| compound | symmetry | method | enthalpy of formation [eV per atom] |
|---|---|---|---|
| monoclinic Li$_3$PO$_2$S$_2$ | P2$_1$/c, no. 14 | r2SCAN+rVV10 | -1.83 |
| cubic HfRe$_2$ | Fd-3m, no. 227 | DFT-r2SCAN | -0.40 |
| tetragonal SrLa$_3$Te$_2$ | I4mm, no. 107 | DFT-PBE | -1.00 |
| hexagonal SrCu | P6$_3$/mmc, no. 194 | r2SCAN+rVV10 | -0.05 |
| rhombohedral YbNbN$_2$ | R-3m, no. 166 | DFT-r2SCAN | -1.56 |
| hexagonal LiCaCu$_4$ | P-6m2, no. 187 | DFT-PBE | -0.11 |
| tetragonal LuY$_2$C$_6$ | I4/mmm, no. 139 | DFT-r2SCAN | -0.34 |
| gillardite (Cu$_3$Ni(OH)$_6$Cl$_2$) | - | DFT-r2SCAN | -0.99 |
| orthorhombic Li$_5$TiP$_3$ | Imm2, no. 44 | r2SCAN+rVV10 | -0.88 |
| tetragonal LiTe$_2$ | I4/mmm, no. 139 | r2SCAN+rVV10 | -0.47 |
| CaAs3 | P-1 | DFT-r2SCAN | -0.68 |
| monoclinic NdTaO$_4$ | P2$_1$, no. 4 | DFT-PBEsol | -3.24 |